At the DFT-r2SCAN level, FrLuO2 [P63/mmc] shows an in-plane electron effective mass m*<sub>ab</sub> of 0.32 mₑ and a c-axis electron effective mass of 0.81 mₑ. According to r2SCAN+rVV10, CmTlPo2 [R-3m] has an in-plane electron effective mass m*<sub>ab</sub> of 0.47 mₑ and a c-axis electron effective mass of 2.9 mₑ.